{"compound": "In3GaTeSe3", "space_group": "Pm", "system": "nanosheet, 2-layer-thick film", "method": "r²SCAN+D3(BJ)", "average nearest-neighbor distance [Å]": 2.597, "thickness between the outermost atoms [Å]": 13.88, "average interlayer distance d [Å]": 8.520}